{"formula": "PdSe2", "sg": "Pa-3", "case": "(010) surface, film 9.4 angstroms in thickness", "xc": "DFT-PBE", "mean distance to the nearest neighbour [Å]": 2.474, "distance between the film's outermost nuclei [Å]": 7.871, "shortest distance between two atoms [Å]": 2.399}
{"formula": "TiZrSi4", "sg": "Pmmn", "case": "(010) surface, film 5.4 angstroms in thickness", "xc": "PBE+rVV10L", "work function [eV]": 4.43}
{"formula": "NbWSi4", "sg": "C2/m", "case": "Hf substituting for Nb, under -3% of biaxial strain in the (001) plane ({101} on the underlying tetragonal axes), 16.7% Hf", "xc": "MS2", "density of states within about 0.4 eV of the Fermi level [states/eV per atom]": 0.245}
{"formula": "Hf4SeS3Te4", "case": "2D form", "xc": "DFT-PBEsol", "remark": "doubtful: it includes the strain energy of another functional's geometry", "energy of mixing from HfSeTe and HfSTe as such sheets [meV/atom]": -0.086}
{"formula": "Al2O3", "sg": "R-3", "case": "(11-20) surface, film 9.6 angstroms in thickness", "xc": "DFT-PBEsol", "ionization potential [eV]": 7.34}
{"formula": "cotunnite (PbCl2)", "case": "neutral vacancy on the Cl sublattice (V_Cl) (3-fold site), cell size N_atoms = 24", "xc": "PW91", "net spin moment of the cell [μB]": 0.999, "largest spin moment on one atom [μB]": 0.221}
{"formula": "Li15Si4", "sg": "I-43d", "case": "neutral vacancy on the Si sublattice (V_Si), lithium-rich, 38 atoms/cell", "xc": "PET-OMAD-S (machine-learned potential)", "formation energy [eV]": 0.15}
{"formula": "Al5Ag2", "sg": "R-3m", "case": "neutral vacancy on the Al sublattice (V_Al) (site 1 of 3), aluminum-rich, 28 atoms/cell", "xc": "vdW-DF-cx", "remark": "doubtful: it includes the strain energy of another functional's geometry", "formation energy [eV]": 0.84}